Calculated properties

compound & space group & system & method & lowest optical phonon at the zone centre (negative if imaginary) [cm⁻¹] \\
\hline
LaInSi$_{2}$ & #164 & ε$_{biax}$ = -4.5% in the (11$\bar{2}$0) plane & r²SCAN & 63.01 \\
Pt$_{2}$SeS & #69 & uniaxial [100] strain of -2.25% & rev-vdW-DF2 & 59.64 \\